{"formula": "Cr at the Cu(111)/bcc Ta(110) coincidence interface", "case": "most stable site, one solute atom per 0.78 nm², matched at 14:10 surface cells, rotated by 10.2°, Ta strained by 3.1% and -2.7%", "xc": "r²SCAN", "remark": "an idealized interface, with no sites tried inside the Ta", "shortest Cr-Cu distance from the solute [Å]": 2.53, "shortest Cr-Ta distance from the solute [Å]": 2.62, "Bader charge of the Cr solute [e]": 0.52, "Hirshfeld magnetic moment of the Cr solute [μB]": 3.20, "Voronoi volume of the Cr solute [Å³]": 13.6}